{"formula": "IrKS2", "sg": "R-3m", "xc": "optB88-vdW", "me* [mₑ]": 0.41}
{"formula": "sodium hexafluorostannate", "sg": "P-31m", "xc": "AM05", "me* [mₑ]": 0.68}
{"formula": "AuSbS2", "sg": "Pm", "xc": "PBEsol+D3", "me* [mₑ]": 0.33}
{"formula": "Ga2Ag2S3Te", "sg": "C2", "xc": "GGA-PBEsol", "me* [mₑ]": 0.10}